DFT results

Within r2SCAN+rVV10, InCu₂Lu₂ (P4/mbm) is found to have a formation energy from the elements of -0.43 eV per atom.
Within r²SCAN, CaAsP₂ (P1̄) is found to have a formation energy from the elements of -0.72 eV per atom.
Within r²SCAN, Pt₉Mn₂Ta (P4/mmm) is found to have a formation energy from the elements of -0.62 eV per atom.
tavorite LiVPO₅H was studied in r2SCAN+U+rVV10, where its formation energy from the elements equals -2.37 eV per atom.
BaAlGe5O2N7 (P1) was studied in r²SCAN, where its formation energy from the elements equals -0.89 eV per atom.
Fe₂Sr₂Ge₂N (C2/m) was studied in r²SCAN, where its formation energy from the elements equals -0.54 eV per atom.
LaYMn4Si4 (P4/mmm) was studied in r²SCAN, where its formation energy from the elements equals -0.62 eV per atom.
Al₃RuZr₂ (P6₃/mmc) was studied in r²SCAN, where its formation energy from the elements equals -0.69 eV per atom.
Within r²SCAN, zinc-blende InP (F-43m) is found to have a formation energy from the elements of -0.38 eV per atom. As measured, it has a formation enthalpy of -88.7 kJ/mol, or -0.46 eV/atom (298 K).
AlRh₄Fe₃ (P4/mmm) was studied in r²SCAN, where its formation energy from the elements equals -0.47 eV per atom.
Within r²SCAN, Th₂C (Fd3̄m) (nonmagnetic calculation) is found to have a formation energy from the elements of -0.25 eV per atom.
Within r2SCAN+rVV10, InRh₂Te (P2₁/c) is found to have a formation energy from the elements of -0.42 eV per atom.